Calculated properties

crystal  space group  case  functional  remark  result
Fe2CoPt  I-4m2  (100) surface, 5.4 Å film  HSE06 hybrid DFT  doubtful: the cells may be in different spin or electronic states, so their differences needn't come from the stated change  DOS within ~0.2 eV of EF 0.308 states/eV per atom; spin polarization ratio near the Fermi energy -19.61 %; maximum local spin moment 3.384 Bohr magnetons
(100) LaRuNAs surface  #129  slab thickness = 6.1 Å  HSE06 hybrid DFT  -  computed bandgap energy 0.0 eV